First-principles data

diffusion of the interstitial H along the Σ5 (210)[001] symmetric tilt grain boundary in CsCl-type NiAl | r2SCAN (remark: not checked against measurements) | defect segregation energy with respect to bulk NiAl (negative = bound): -0.69 eV